[TM] Ga2BiSb (gallium bismuth antimonide) (P-4m2, #115): energy of mixing from GaSb and GaBi in the F-43m structure = 7.110 meV/atom